HSE06 on r²SCAN geometries predicts that a Zn atom (bonded to 5 O; 2.26 Å from the defect) at an O vacancy holding one H (charge -1; as H on metal; the missing O was bonded to 1 In, 1 Ga and 2 Zn; nearest metals Ga at 1.2 Å, Ga at 1.7 Å, Ga at 2.8 Å, Zn at 3.0 Å and In at 3.3 Å) in amorphous InGaZnO4 (cooled at 3 K/ps) (remark: such values missed their lab check; a learned potential made the glass; it may ionize in a larger cell; metals trap two of the electrons, and in HSE06 such forms are almost never as stable as charge +1; the sign means little, as η is near 1) has a ⁶⁷Zn C_Q of -18.9 MHz.